{"compound": "Sc4IrCoNi2", "space_group": "R-3m", "system": "Ti substituting for Sc (8-fold site), 1 in 16", "method": "BEEF-vdW", "density of electronic states g(E) within roughly 0.4 eV on either side of the Fermi level [states/eV per atom]": 0.674}
{"compound": "As2Ba4ClI", "space_group": "P2/m, #10", "system": "neutral antisite Cl on the As sublattice (Cl_As) (site 1 of 2), pure-element reservoirs, 32-atom supercell", "method": "HSE", "remark": "doubtful: it includes the strain energy of another functional's geometry", "formation enthalpy [eV]": -0.51}
{"compound": "Pd2AsTe", "space_group": "P21/c", "system": "(001) surface, 8.6 Å film", "method": "GGA-PBEsol", "electron work function [eV]": 4.73}
{"compound": "vanadium nitride", "space_group": "I41md, #109", "system": "(110) slab, 6.6 Å thick film", "method": "MVS", "calculated electronic band gap [eV]": 0.15, "observed": "bulk VN (NaCl type, Fm-3m): band gap 0 eV (a metal, no gap)"}
{"compound": "AgPt5Zn6", "space_group": "Cmmm, #65", "method": "PET-OMAD-S (machine-learned potential)", "bulk modulus K [GPa]": 172}
{"compound": "YPtPdIn", "space_group": "F-43m", "method": "r²SCAN", "density of electronic states g(E) within roughly 0.2 eV on either side of the Fermi level [states/eV per atom]": 0.452, "average band velocity magnitude at E_F [10⁵ m/s]": 7.478}
{"compound": "AuV8", "space_group": "I4/mmm, #139", "system": "(110) slab, 6.3 Å thick film", "method": "HISS", "remark": "doubtful: it includes the strain energy of another functional's geometry", "surface energy per unit area [J/m²]": 3.29}
{"compound": "AlBMn", "space_group": "C2/m, #12", "system": "(010) slab, 4.4 Å thick film", "method": "GGA-PBEsol", "density of electronic states g(E) within roughly 0.2 eV on either side of the Fermi level [states/eV per atom]": 0.569, "spin polarisation near the Fermi level [%]": -46.06, "maximum site-projected spin moment [μ_B]": 2.083}
{"compound": "O4ScVZn", "space_group": "Imma, #74", "system": "S substitutional on O (S_O) (next to 2 Sc, 1 V and 1 Zn), substitution level 1/16", "method": "r²SCAN", "a-axis lattice constant [Å]": 6.031, "b-axis length [Å]": 6.210, "unit-cell parameter c [Å]": 8.677, "average bond length at the dopant site (4 nearest neighbors) [Å]": 2.339, "per-atom volume change ΔV/V_0 [%]": 4.256}
{"compound": "Ge4SSeTe2", "space_group": "Cm, #8", "method": "HSE", "remark": "doubtful", "median energy of optical transitions [eV]": 1.990}
{"compound": "BaScAu", "space_group": "P4/nmm", "system": "(100) surface, 12.0 Å film", "method": "r²SCAN", "average nearest-neighbor distance [Å]": 2.907, "distance between the top and bottom atomic planes of the slab [Å]": 10.23, "minimum atomic pair distance r_min [Å]": 2.658}
{"compound": "InLaNi", "space_group": "P31m, #157", "system": "Au substitutional on Ni (Au_Ni) (6-fold site), substitution level 1/9", "method": "r2SCAN+rVV10", "density of electronic states g(E) within roughly 0.4 eV on either side of the Fermi level [states/eV per atom]": 0.662}